According to DFT-r2SCAN, a single O2 molecule in an interstitial position in amorphous InGaZnO4 cooled from the melt at 3 K/ps (charge -2, as a peroxide ion, with O bonded to Zn at 1.92 Å, In at 2.10 Å, and O bonded to Zn at 1.95 Å, In at 2.26 Å, In at 2.48 Å) (remark: a learned potential made the glass) has an O–O bond length of 1.484 angstrom, a highest defect-mode frequency in the harmonic, fixed-host approximation of 888 1/cm and an average net Bader charge on that O of -0.71 e.